Simulation summary

With r²SCAN, we obtain for Zr26N27 in Fm-3m a density of 7.05 g/cm3, an energy above the lowest-energy combination of other phases of 8 meV atom⁻¹, an energy of cohesion of 7.15 eV atom⁻¹ and a total DOS at the Fermi energy of 0.30 per eV per atom.

Calculations on Fe4TiSc in F-43m with r²SCAN yield an average volume per atom of 14.0 A^3/atom.